At the DFT-r2SCAN level, an As substitutional on Ge (site 1 of 4) in Ge7Si5Sn2 in No. 119 (1 out of 14) shows a lattice parameter a of 4.049 Å, a c-axis lattice parameter of 39.76 Å, an average of the 4 shortest interatomic distances from the doping site of 2.453 Å and a relative change in mean atomic volume of 0.198 %.